Formula	Symmetry	Case	Functional	Remark	Result
Ag2CoNb4	#65	-	PET-OMat-S (machine-learned potential)	-	bulk modulus K 154 GPa
Al2Ga3As4Sb (010) surface	#8	film thickness 8.2 Å	PBEsol	-	CBM depth below vacuum 4.16 eV
Zn5HgS5Se	#156	phosphorus on the sulfur site (site 5 of 5), 1 out of 20	LDA	-	calculated largest eigenvalue gap in the neighborhood of the Fermi level 0.814 eV; calculated highest occupied to lowest unoccupied eigenvalue gap 0.000 eV
cesium strontium bromide (CsSrBr3)	#161	-	HSE06	-	calculated minimum direct band gap 5.762 eV
Ag8Al3Ga3	Pm	-	BEEF-vdW	doubtful: it includes the strain energy of another functional's geometry	mixing enthalpy with respect to R3m Ag4Al3 and R3m Ag4Ga3 8.167 meV atom⁻¹
HfTiVTa2C5	Pm	-	optB88-vdW	doubtful: it includes the strain energy of another functional's geometry	mixing enthalpy with respect to R3m Ti2VTa2C5 and R3m Hf2VTa2C5 10.44 meV atom⁻¹
SnCd2Pb4Te7	#8	antimony on the lead site (site 2 of 4), 1 out of 12	PBEsol	-	ΔE_sub 0.81 eV
Sc2Ba2Sb2P	#139	-	r2SCAN	-	DOS near E_F (about ±0.2 eV) 0.829 states/eV per atom
RbTe	P-62m	P substituting for Te (site 2 of 2), 1 in 18	r2SCAN	doubtful: the cells may differ in a second way, such as a distortion that only some of them made, so their differences needn't come from the stated change	ΔE_sub 2.14 eV
HgMgSe2	#11	neutral interstitial hydrogen atom, 32-atom host supercell, chemical potentials taken from the elemental phases	PET-OMAD-S (machine-learned potential)	-	defect formation enthalpy ΔH_f 0.72 eV
nevskite (bismuth monoselenide)	#164	silicon on the bismuth site (site 2 of 3), 5.56% Si doping	vdW-DF-C09	doubtful	net spin magnetization integrated over the cell 0.386 Bohr magnetons; maximum site-projected spin moment 0.040 Bohr magnetons
V3CrRu4	Im-3m	-	SevenNet-l3i5 (machine-learned potential)	-	θ_D from the mean sound velocity 331.8 K
NiMg7O8	#123	neutral oxygen-site vacancy (site 3 of 4), 32-atom simulation cell	PBEsol+DMFT	-	largest paramagnetic-state d-shell local moment at long times 1.890 Bohr magnetons; largest equal-time local magnetic moment of any d shell 1.919 Bohr magnetons
CoRuScP2 (100) surface	#119	film thickness 5.7 Å	r2SCAN+rVV10	-	electron work function 4.53 eV
BaSrAu3	Amm2	-	LDA	doubtful: it includes the strain energy of another functional's geometry	mixing enthalpy with respect to Cmcm Ba2Au3 and Cmcm Sr2Au3 7.143 meV atom⁻¹
Hg4Cd2S3Se3	#8	arsenic on the selenium site (site 1 of 3), 8.33% As doping	PBEsol	-	calculated highest occupied to lowest unoccupied eigenvalue gap 0.000 eV
1T-hafnium disulphide	-	2D sheet, 2-layer stack	LDA	-	CBM depth below vacuum 5.44 eV
RhZrHf4 (110) surface	#123	film thickness 4.5 Å	rMS-RPBEl	-	electron work function 3.76 eV
Sn2RbKS2O	#12	-	PBEsol	doubtful: the cell and its end members may not have kept one structure	mixing enthalpy with respect to R-3m KRbSn2O3 and R-3m KRbSn2S3 -4.593 meV atom⁻¹
Pd4CaP2 (001) surface	#136	film thickness 7.4 Å	HISS	doubtful: it includes the strain energy of another functional's geometry	surface formation energy 1.33 J m⁻²
CdAg3RbC6N6	#149	neutral nitrogen-site vacancy, 34-atom host supercell, chemical potentials taken from the elemental phases	PBEsol	-	defect formation enthalpy ΔH_f 5.57 eV
VZr3S8	#166	2D sheet, 1L	r2SCAN+D3(BJ)	-	calculated energy gap 0.00 eV
SnSc6GeN	#216	-	PET-MAD-S 1.6 (machine-learned potential)	-	average volume per atom 19.2 A^3/atom
AlGa3B3N7	#160	-	HSE06	-	formation energy from the elements -0.60 eV atom⁻¹